| Formula | Symmetry | Case | Functional | Result |
|---|---|---|---|---|
| LaPtGa3 | I4mm | - | SCAN | average DOS within approximately ±0.2 eV of the Fermi level 0.433 states/eV per atom |
| layered perovskite Sr2MoO4 | I4/mmm | under uniaxial strain of +2% in the [001] direction, other dimensions fixed | rMGGAC | average DOS within approximately ±0.2 eV of the Fermi level 0.314 states/eV per atom |
| Ir | - | -1.5% (110) biaxial strain | DFT-LDA | average DOS within approximately ±0.2 eV of the Fermi level 0.842 states/eV per atom; ⟨v_F⟩ 8.408 10⁵ m/s; E_strain 17.60 meV per atom; mean in-plane stress σ_∥ (positive = tensile) -13.76 GPa |
| Ti2Se3 | R-3m | +2% uniaxial deformation along [11-20] | r2SCAN+rVV10 | average DOS within approximately ±0.2 eV of the Fermi level 0.735 states/eV per atom; E_strain 2.574 meV per atom; axial stress under uniaxial loading (tensile positive) 2.143 GPa |